| formula | space group | method | result |
|---|---|---|---|
| Cd3ZnO4 | Pmn21 | DFT-r2SCAN | calculated density 6.45 g/cm3; E_compound − E_competing phases 62 meV/atom; cohesive energy Ec 3.30 eV atom⁻¹ |
| olivine-type LiCdAsO4 | - | DFT-HSE06 | calculated direct gap Eg^dir 4.29 eV; calculated band gap in the presence of spin-orbit coupling 4.28 eV |